Computed values

Formula, Symmetry, Theory, Equilibrium volume V_0 from ML force field relaxation only (no DFT relaxation) [Å^3/atom], Energy of formation ΔE_f from a machine-learned interatomic potential at the geometry optimized with that potential rather than DFT [eV/atom], "Energy relative to competing phases from a machine-learning potential, on a geometry optimized with the potential but not with DFT [meV atom⁻¹]"
Pd3GaI2, P6_3/mmc, "a learned potential, on a structure that the potential relaxed and DFT didn't", 21.63, -0.352, 149
CsPt3Ge, Cmcm, "a learned potential, on a structure that the potential relaxed and DFT didn't", 28.83, -0.048, 208